Q³ α-cristobalite SiO₂(101) surface (4.9 SiOH nm⁻²), band of the Si-O stretch of OH bonded to Si (2 modes per cell) at the reacting site after the step O-HfBr3* + NH3 → O-HfBr2(NH2)* + HBr (earlier: HfBr4 binds at O-H and loses Br as HBr), 1.6 nm² supercell by rev-vdW-DF2 (remark: such values missed their lab check in r2SCAN+rVV10; the product may have lower forms) → harmonic wavenumber (intensity-weighted mean) 942 cm-1